Within r²SCAN-D4/SMD//B3LYP-D4, the aqueous reaction Si(NH2)2F-NHSiH3 + HF2⁻ (Si–N scission, SiN_x cluster model) (no further explicit waters, etchant at 1 mol/L, associative path) (remark: this method missed its lab check; probably overstates the barrier, as another protonated group would leave first; with so few waters the separated reactants lie too high, so the etchant seems too reactive; ωB97M-V's Si-N barriers are far below those from measured etch rates) is found to have a Gibbs energy barrier at 25 °C (largest rise from the reactants or any minimum reached first, even off the path) of 55.3 kJ/mol and a log10 of the Eyring rate per bond in s⁻¹ (25 °C, 1 mol/L of etchant) of 3.1.
Within PBE0-D3(BJ)/SMD//B3LYP-D4, Si(OSiH3)2F-OSiH3 + NH4⁺/F⁻ (aqueous Si–O cleavage, SiO2 cluster model) (associative alternative to the most favorable pathway found, 1 M etchant as a preformed complex, 3 added explicit waters) (remark: this method missed its lab check) is found to have a Gibbs energy barrier at 25 °C (largest rise from the reactants or any minimum reached first) of 75.3 kJ/mol.
the aqueous cleavage of the Sb-O bond of Sb(OH)2-OSb(OH)2 (a cluster model of the native oxide of a III-V compound of Sb) by HF2⁻ (3 added explicit waters, c(etchant) = 1 mol/L, along the associative path) was studied in LC-ωPBE-D3(BJ)/SMD//B3LYP-D4 (remark: this method missed its lab check), where its Gibbs energy barrier at 25 °C (largest rise from the reactants or any minimum reached first) equals 32.5 kJ/mol and its log10 of the Eyring rate per bond in s⁻¹ (25 °C, 1 mol/L of etchant) equals 7.1.
HF-induced Ge-Ge bond breaking in GeH(GeH3)(OH)-GeH3 (a germanium cluster model) in water (microsolvated by 3 additional H2O, c(etchant) = 1 mol/L, direct path without an adduct) was studied in PBE0-D3(BJ)/SMD//B3LYP-D4 (remark: this method missed its lab check; ωB97M-V's barriers for Ge and SiGe are far above those from measured etch rates), where its Gibbs energy barrier at 25 °C (largest rise from the reactants or any minimum reached first) equals 135.8 kJ/mol and its log10 of the Eyring rate per bond in s⁻¹ (25 °C, 1 mol/L of etchant) equals -11.0.
Within r²SCAN-D4/SMD//B3LYP-D4, HF-assisted hydrolysis of the Si–N bond in the silicon nitride cluster model Si(NHSiH3)2(OH)-NHSiH3 in aqueous solution (3 added explicit waters, c(etchant) = 1 mol/L, along the associative path) (remark: this method missed its lab check; ωB97M-V's Si-N barriers are far below those from measured etch rates) is found to have a Gibbs energy barrier at 25 °C (largest rise from the reactants or any minimum reached first) of 60.5 kJ/mol and a log10 of the Eyring rate per bond in s⁻¹ (25 °C, 1 mol/L of etchant) of 2.2.
Within ωB97M-V/SMD//B3LYP-D4, the aqueous cleavage of the Si-O bond of Si(OH)3-OH by HF with HCl (3 extra explicit H2O, [preassociated etchant] = 1 M, associative mechanism) (remark: this method missed its lab check) is found to have a Gibbs energy barrier at 25 °C (largest rise from the reactants or any minimum reached first) of 55.8 kJ/mol and a log10 of the Eyring rate per bond in s⁻¹ (25 °C, 1 mol/L of preassociated etchant) of 3.0.
the reaction in water in which HF, acting with acetic acid, cleaves the Ge–Si bond of a GeH2(SiH3)-SiH3 cluster used to model SiGe (1 M pre-complexed etchant, +3 explicit H2O, direct reaction, no adduct formed) was studied in ωB97M-V/C-PCM//B3LYP-D4 (remark: this method missed its lab check; ωB97M-V's barriers for Ge and SiGe are far above those from measured etch rates), where its Gibbs energy barrier at 25 °C (largest rise from the reactants or any minimum reached first) equals 181.1 kJ/mol and its log10 of the Eyring rate per bond in s⁻¹ (25 °C, 1 mol/L of preassociated etchant) equals -18.9.
Within ωB97M-V/SMD//B3LYP-D4, the aqueous cleavage of the Si-C bond of Si(OSiH3)3-CH3 (a cluster model of a low-k organosilicate) by two HF (3 further explicit waters, etchant at 1 mol/L, its parts already together, an alternative to the lowest path found, associative path) (remark: this method missed its lab check) is found to have a Gibbs energy barrier at 25 °C (largest rise from the reactants or any minimum reached first) of 183.0 kJ/mol.
the aqueous cleavage of the Sn-N bond of Sn(OH)3-NHSn(OH)3 (a cluster model of the oxidised surface of a nitride of Sn) by HF with H3O⁺ (3 further explicit waters, etchant at 1 mol/L, its parts already together, a path on which the metal first binds the new group) was studied in ωB97M-V/C-PCM//B3LYP-D4 (remark: this method missed its lab check; the metal has fewer neighbors than in many solids, so may react far more easily than its film; the metal may hold too few waters; ωB97M-V's barriers on metals are below measured ones; forms with a further bridge, which can be much lower, were left out), where its Gibbs energy barrier at 25 °C (largest rise from the reactants or any minimum reached first) equals 86.1 kJ/mol and its log10 of the Eyring rate per bond in s⁻¹ (25 °C, 1 mol/L of preassociated etchant) equals -2.3.
Within ωB97M-V/SMD//B3LYP-D4, aqueous-phase rupture of the Si–O linkage by the OH⁻ ion in hafnium silicate modeled as the cluster Si(OH)3-OHf(OH)3 (3 added explicit waters, c(etchant) = 1 mol/L, along the associative path) (remark: this method missed its lab check; the metal has fewer neighbors than in many solids, so may react far more easily than its film; the metal may hold too few waters; forms with a further bridge, which can be much lower, were left out) is found to have a Gibbs energy barrier at 25 °C (largest rise from the reactants or any minimum reached first) of 78.6 kJ/mol and a log10 of the Eyring rate per bond in s⁻¹ (25 °C, 1 mol/L of etchant) of -1.0.
V–O hydrolysis (cluster: VO(OH)2-OVO(OH)2, model for: V2O5, reagent and solvent: water) (hydrolysis in pure water, 3 additional explicit water molecules) was studied in ωB97M-V/C-PCM//B3LYP-D4 (remark: this method missed its lab check; the metal has fewer neighbors than in many solids, so may react far more easily than its film; the metal may hold too few waters; ωB97M-V's barriers on metals are below measured ones; forms with a further bridge, which can be much lower, were left out), where its Gibbs energy barrier at 25 °C (largest rise from the reactants or any minimum reached first) equals 89.2 kJ/mol and its log10 of the Eyring rate per bond in s⁻¹ (25 °C, in pure water) equals -2.8.
Within ωB97M-V/C-PCM//B3LYP-D4, the aqueous cleavage of the Si-Br bond of Si(SiH3)3-Br (a cluster model of silicon after a halogen's etch) by acid hydrolysis with H3O⁺ (3 further explicit waters, etchant at 1 mol/L, associative path) (remark: this method missed its lab check; rough, as its top isn't a saddle; probably too high, as the hydronium must stay beside the bond) is found to have a Gibbs energy barrier at 25 °C (largest rise from the reactants or any minimum reached first) of 95.9 kJ/mol and a log10 of the Eyring rate per bond in s⁻¹ (25 °C, 1 mol/L of etchant) of -4.0.
Within LC-ωPBE-D3(BJ)/SMD//B3LYP-D4, aqueous-phase Si–O bond scission in the SiO2 model cluster SiF3-OSiH3 by H2O with the assistance of H2PO4⁻ (3 added explicit waters, c(etchant) = 1 mol/L, along the associative path) (remark: this method missed its lab check) is found to have a Gibbs energy barrier at 25 °C (largest rise from the reactants or any minimum reached first, even off the path) of 54.4 kJ/mol and a log10 of the Eyring rate per bond in s⁻¹ (25 °C, 1 mol/L of etchant) of 3.3.
the aqueous cleavage of the Si-Si bond of Si(SiH3)F2-SiH3 (a cluster model of silicon) by H3PO4 (3 further explicit waters, etchant at 1 mol/L, associative path) was studied in r²SCAN-D4/SMD//B3LYP-D4 (remark: this method missed its lab check), where its Gibbs energy barrier at 25 °C (largest rise from the reactants or any minimum reached first) equals 84.1 kJ/mol and its log10 of the Eyring rate per bond in s⁻¹ (25 °C, 1 mol/L of etchant) equals -1.9.
Within PBE0-D3(BJ)/SMD//B3LYP-D4, H3O⁺-assisted hydrolysis of Zr(OH)2F–OZr(OH)3 (a cluster mimicking ZrO2) at the Zr–O bond in water (hydrolysis in 1 M etchant with 3 extra explicit solvent waters) (remark: this method missed its lab check; the metal has fewer neighbors than in many solids, so may react far more easily than its film; the metal may hold too few waters; ωB97M-V's barriers on metals are below measured ones; forms with a further bridge, which can be much lower, were left out) is found to have a Gibbs energy barrier at 25 °C (largest rise from the reactants or any minimum reached first) of 51.1 kJ/mol and a log10 of the Eyring rate per bond in s⁻¹ (25 °C, 1 mol/L of etchant) of 3.8.
Within PBE0-D3(BJ)/SMD//B3LYP-D4, the breaking of the silicon–silicon bond in SiH(GeH3)2-SiH3 (a molecular model of SiGe) by the F⁻ ion in water (3 added explicit waters, c(etchant) = 1 mol/L, along the associative path) (remark: this method missed its lab check) is found to have a Gibbs energy barrier at 25 °C (largest rise from the reactants or any minimum reached first) of 122.5 kJ/mol and a log10 of the Eyring rate per bond in s⁻¹ (25 °C, 1 mol/L of etchant) of -8.7.
the acid-hydrolytic rupture of the Si–N linkage of SiF3-N(SiH3)2 (a molecular model of silicon nitride) by H3O⁺ in aqueous media (3 extra explicit H2O, [etchant] = 1 M, associative alternative to the lowest pathway found) was studied in r²SCAN-D4/SMD//B3LYP-D4 (remark: this method missed its lab check; ωB97M-V's Si-N barriers are far below those from measured etch rates), where its Gibbs energy barrier at 25 °C (largest rise from the reactants or any minimum reached first) equals 60.7 kJ/mol.
the aqueous oxidation of the Si-Si bond of SiH-Si under the dimer of a nine-atom cage cut from Si(100) and capped with H (a cluster model of silicon) by HO2⁻ (microsolvated by 3 additional H2O, etchant at 1 M, multistep oxidative route, not the lowest identified) was studied in ωB97M-V/SMD//B3LYP-D4 (remark: this method missed its lab check), where its Gibbs energy barrier at 25 °C (largest rise from the reactants or any minimum reached first) equals 46.1 kJ/mol.
Within LC-ωPBE-D3(BJ)/SMD//B3LYP-D4, the aqueous cleavage of the In-O bond of In(OH)2(H2O)-OIn(OH)2(H2O) (a cluster model of In2O3) by acetic acid (3 further explicit waters, etchant at 1 mol/L, an alternative to the lowest path found, a path on which the metal first binds the new group) (remark: this method missed its lab check; the metal has fewer neighbors than in many solids, so may react far more easily than its film; the metal may hold too few waters; ωB97M-V's barriers on metals are below measured ones; forms with a further bridge, which can be much lower, were left out) is found to have a Gibbs energy barrier at 25 °C (largest rise from the reactants or any minimum reached first) of 46.9 kJ/mol.
Within ωB97M-V/SMD//B3LYP-D4, HF2⁻-induced rupture of the Si–O linkage of Si(OH)2F-OH in aqueous medium (3 added explicit waters, c(etchant) = 1 mol/L, along the associative path) (remark: this method missed its lab check) is found to have a Gibbs energy barrier at 25 °C (largest rise from the reactants or any minimum reached first) of 29.3 kJ/mol, a log10 of the Eyring rate per bond in s⁻¹ (25 °C, 1 mol/L of etchant) of 7.7 and a log10 of the second-order Eyring rate constant per bond in L mol⁻¹ s⁻¹ (25 °C, dilute limit) of 7.7.
Within ωB97M-V/C-PCM//B3LYP-D4, the Si-Si cleavage reaction between F⁻(aq) and the SiH2(OH)-Si(SiH3)3 cluster model of silicon (3 added explicit waters, c(etchant) = 1 mol/L, along the associative path) (remark: this method missed its lab check; B3LYP-D4 and ωB97M-V disagree, so the saddle may be misplaced) is found to have a Gibbs energy barrier at 25 °C (largest rise from the reactants or any minimum reached first) of 50.0 kJ/mol and a log10 of the Eyring rate per bond in s⁻¹ (25 °C, 1 mol/L of etchant) of 4.0.
Within PBE0-D3(BJ)/SMD//B3LYP-D4, the aqueous cleavage of the Si-O bond of Si(OH)-O at a corner of the prism Si6O9, on the edge between its two triangles, whose other corners bear H (a cluster model of SiO2) by HF (3 added explicit waters, c(etchant) = 1 mol/L, along the associative path) (remark: this method missed its lab check) is found to have a Gibbs energy barrier at 25 °C (largest rise from the reactants or any minimum reached first) of 66.4 kJ/mol and a log10 of the Eyring rate per bond in s⁻¹ (25 °C, 1 mol/L of etchant) of 1.2.
Within ωB97M-V/C-PCM//B3LYP-D4, the aqueous cleavage of the Si-O bond of SiH2(OSiH3)-OSiH3 (a cluster model of hydrogen silsesquioxane) by water (3 further explicit waters, in pure water, associative path) (remark: this method missed its lab check) is found to have a Gibbs energy barrier at 25 °C (largest rise from the reactants or any minimum reached first) of 83.5 kJ/mol and a log10 of the Eyring rate per bond in s⁻¹ (25 °C, in pure water) of -1.8.
the aqueous cleavage of the Si-O bond of Si(OH)2-O in the ring Si(OH)2O(SiH2O) (a cluster model of strained SiO2) by water (associative mechanism, in pure water, 3 extra water molecules treated explicitly) was studied in PBE0-D3(BJ)/SMD//B3LYP-D4 (remark: this method missed its lab check), where its Gibbs energy barrier at 25 °C (largest rise from the reactants or any minimum reached first) equals 26.9 kJ/mol and its log10 of the Eyring rate per bond in s⁻¹ (25 °C, in pure water) equals 8.1.
the aqueous cleavage of the Si-C bond of Si(OH)3-CH=CH2 (a cluster model of a low-k film, as made or after a plasma) by HF (1 M etchant, 3 more waters treated explicitly, direct channel with no intermediate adduct, distinct from the lowest-lying path found) was studied in ωB97M-V/SMD//B3LYP-D4 (remark: this method missed its lab check), where its Gibbs energy barrier at 25 °C (largest rise from the reactants or any minimum reached first) equals 150.8 kJ/mol.
Within LC-ωPBE-D3(BJ)/SMD//B3LYP-D4, aqueous Si-N bond rupture in the Si(NHSiH3)(OSiH3)(OH)-NHSiH3 cluster model of Si oxynitride with F⁻ as the etching species (3 added explicit waters, c(etchant) = 1 mol/L, along the associative path) (remark: this method missed its lab check; ωB97M-V's Si-N barriers are far below those from measured etch rates) is found to have a Gibbs energy barrier at 25 °C (largest rise from the reactants or any minimum reached first) of 73.3 kJ/mol and a log10 of the Eyring rate per bond in s⁻¹ (25 °C, 1 mol/L of etchant) of -0.1.
the aqueous-phase reaction of HF, aided by H3O⁺, with the silicon nitride model compound Si(NH2)F2-NH2 to break the Si–N bond (3 extra explicit H2O, [preassociated etchant] = 1 M, associative mechanism) was studied in r²SCAN-D4/SMD//B3LYP-D4 (remark: this method missed its lab check; ωB97M-V's Si-N barriers are far below those from measured etch rates), where its Gibbs energy barrier at 25 °C (largest rise from the reactants or any minimum reached first) equals 72.6 kJ/mol and its log10 of the Eyring rate per bond in s⁻¹ (25 °C, 1 mol/L of preassociated etchant) equals 0.1.
Ge–O hydrolysis (cluster: Ge(OH)3-OGe(OH)3, model for: GeO2, reagent and solvent: water) (associative mechanism, in pure water, 3 extra water molecules treated explicitly) was studied in ωB97M-V/C-PCM//B3LYP-D4 (remark: this method missed its lab check), where its Gibbs energy barrier at 25 °C (largest rise from the reactants or any minimum reached first) equals 51.4 kJ/mol and its log10 of the Eyring rate per bond in s⁻¹ (25 °C, in pure water) equals 3.8.
the aqueous cleavage of the Si-O bond of Si(OH)3-OSiF3 (a cluster model of SiO2) by HF with H3O⁺ (3 further explicit waters, etchant at 1 mol/L, its parts already together, associative path) was studied in ωB97M-V/SMD//B3LYP-D4 (remark: this method missed its lab check), where its Gibbs energy barrier at 25 °C (largest rise from the reactants or any minimum reached first) equals 46.9 kJ/mol and its log10 of the Eyring rate per bond in s⁻¹ (25 °C, 1 mol/L of preassociated etchant) equals 4.6.
Within ωB97M-V/C-PCM//B3LYP-D4, the aqueous cleavage of the Si-O bond of Si(OH)-O at a corner of the cage Si4O6, whose other corners bear H (a cluster model of SiO2) by water (associative mechanism, in pure water, 3 extra water molecules treated explicitly) (remark: this method missed its lab check) is found to have a Gibbs energy barrier at 25 °C (largest rise from the reactants or any minimum reached first) of 72.0 kJ/mol and a log10 of the Eyring rate per bond in s⁻¹ (25 °C, in pure water) of 0.2.
the aqueous cleavage of the Si-N bond of Si(NH2)3-NHSiH3 (a cluster model of silicon nitride) by water (3 further explicit waters, in pure water, associative path) was studied in r²SCAN-D4/SMD//B3LYP-D4 (remark: this method missed its lab check; ωB97M-V's Si-N barriers are far below those from measured etch rates), where its Gibbs energy barrier at 25 °C (largest rise from the reactants or any minimum reached first) equals 64.7 kJ/mol and its log10 of the Eyring rate per bond in s⁻¹ (25 °C, in pure water) equals 1.5.
Within LC-ωPBE-D3(BJ)/SMD//B3LYP-D4, the Si-Si cleavage reaction between F⁻(aq) and the Si(OH)3-SiH3 cluster model of silicon (1 further explicit water, etchant at 1 mol/L, associative path) (remark: this method missed its lab check; with so few waters the separated reactants lie too high, so the etchant seems too reactive) is found to have a Gibbs energy barrier at 25 °C (largest rise from the reactants or any minimum reached first) of 31.5 kJ/mol and a log10 of the Eyring rate per bond in s⁻¹ (25 °C, 1 mol/L of etchant) of 7.3.